Simulation summary

[r2SCAN meta-GGA] InIrNi2B [P4/mmm], 193Ir Mössbauer spectrum: isomer shift against Ir metal (Ir) = -0.45 mm/s
[r2SCAN meta-GGA] Cu2IrIn [P4/mmm], 193Ir Mössbauer spectrum: isomer shift against Ir metal (Ir) = -1.11 mm/s